Calculations on orthorhombic Mg4SnSe5 (space group Immm, orthorhombic) with optB88-vdW yield an atomic volume of 22.9 Å^3/atom.